Computed values

crystal, space group, case, method, remark, result
In, Pm-3m, -, MS2, doubtful, mean magnitude of the group velocity on the Fermi surface 13.71 10⁵ m/s
PtTe2 (platinum ditelluride), P-3m1, at 1.5 GPa, PBE+D3(BJ), doubtful, mean magnitude of the group velocity on the Fermi surface 5.980 10⁵ m/s; c-axis resistivity scaling figure of merit (ρ0λ) 17.51 10⁻¹⁶ Ω m²
PbZnTe2, R-3m, on the lattice of PbCdTe2, DFT-LDA, -, mean magnitude of the group velocity on the Fermi surface 5.504 10⁵ m/s
VNiCu, Imm2, -1.5% uniaxial strain along [001], vdW-DF-cx, -, mean magnitude of the group velocity on the Fermi surface 3.711 10⁵ m/s
B2 TiRh, -, -, r²SCAN+rVV10, doubtful, mean magnitude of the group velocity on the Fermi surface 3.307 10⁵ m/s
rocksalt silver monofluoride, Fm-3m, -, WC, -, mean magnitude of the group velocity on the Fermi surface 2.153 10⁵ m/s
4H-metallic silver, P6_3/mmc, -, DFT (PBE), doubtful, mean magnitude of the group velocity on the Fermi surface 13.06 10⁵ m/s
delafossite PtCoO2, -, +3% uniaxial strain along [0001], r2SCAN meta-GGA, -, mean magnitude of the group velocity on the Fermi surface 5.949 10⁵ m/s
CrB-type calcium monosilicide, Cmcm, at 8 GPa, DFT-LDA, doubtful, mean magnitude of the group velocity on the Fermi surface 3.366 10⁵ m/s
SnHgS2, P4mm, -, rSCAN, -, mean magnitude of the group velocity on the Fermi surface 8.491 10⁵ m/s
AsAlNSb, P3m1, on the lattice of InAlNSb, r2SCAN meta-GGA, doubtful, mean magnitude of the group velocity on the Fermi surface 7.463 10⁵ m/s
AgZr2, I4/mmm, on the lattice of CuZr2, DFT-LDA, doubtful, mean magnitude of the group velocity on the Fermi surface 4.712 10⁵ m/s